First-principles data

Within HSE, interstitial C in β-Si3N4 (space group P63/m) (charge +3, spin 1/2, about Cs symmetry, nucleus: N with 3 Si at 1.72 to 1.75 Å, 2.61 Å from the atom with the most spin) is found to have a ¹⁴N principal hyperfine coupling constant (smallest in magnitude) of 3.02 MHz, a nitrogen-14 hyperfine interaction tensor eigenvalue with the middle absolute value of 3.06 MHz, a principal ¹⁴N hyperfine coupling constant of largest magnitude of 6.48 MHz and a core-polarization correction to the ¹⁴N Fermi-contact hyperfine coupling of -0.74 MHz.

Within HSE, V_N-V_Al in wurtzite aluminum nitride (charge +3, spin 3/2, about Cs symmetry, nucleus: N with 4 Al at 1.89 Å, 2.88 Å from the atom with the most spin, mean of 2 alike) (remark: a state with opposed spins is lower; the ground state is unsure) is found to have a ¹⁴N principal hyperfine coupling constant (smallest in magnitude) of 0.38 MHz, a nitrogen-14 hyperfine interaction tensor eigenvalue with the middle absolute value of 0.41 MHz, a principal ¹⁴N hyperfine coupling constant of largest magnitude of 3.00 MHz and a core-polarization correction to the ¹⁴N Fermi-contact hyperfine coupling of -0.80 MHz.